First-principles data

At the MS-B86bl level, intermetallic FeZn2Ga6 (P-62m) (remark: doubtful: it includes the strain energy of another functional's geometry) shows a formation energy from the elements of 0.03 eV atom⁻¹.